An ordered monolayer of the carboxylic acid C11H5F17O2 (R-COOH → RCOO* + ½ H2, R = 1H,1H,2H,2H-perfluorodecyl) on Ta-terminated (0001) face of θ-TaN (2.69 molecules per nm², 1 per cell) was studied in rev-vdW-DF2 (remark: this kind of calculation missed its lab check; a carboxylate has bent over, and binds through its carbon too), where its SAM thickness (uncoated surface's top atom to molecules' top atom, H atoms excluded) equals 11.6 Å.

Within rev-vdW-DF2, an ordered monolayer of the aminosilane C15H36N2Si (O-H* + R-SiMe2(NMe2) → O-SiMe2R* + HNMe2, R = 11-aminoundecyl) on hydroxylated α-Al2O3(0001), with 15.3 bridging OH per nm² (2.56 molecules per nm², 2 per cell) (remark: this kind of calculation missed its lab check) is found to have a SAM thickness (uncoated surface's top atom to molecules' top atom, H atoms excluded) of 10.4 Å.

Within rev-vdW-DF2, an ordered monolayer of the alkyne C20H38 (R-C≡CH → RCC* + ½ H2, R = octadecyl) on clean Pt(111) (5 molecules per nm², 1 per cell) (remark: this kind of calculation missed its lab check) is found to have a SAM thickness (uncoated surface's top atom to molecules' top atom, H atoms excluded) of 21.1 Å.

Within rev-vdW-DF2, an ordered monolayer of the phosphonic acid C6H7O3P (R-PO(OH)2 → RPO3H* + H*, R = phenyl, H* on a surface anion) on bare β-Ga2O3(010) (1.46 molecules per nm², 1 per cell) (remark: this kind of calculation missed its lab check; protons moved, so the layer isn't quite the equation's product) is found to have a SAM thickness (uncoated surface's top atom to molecules' top atom, H atoms excluded) of 3.8 Å.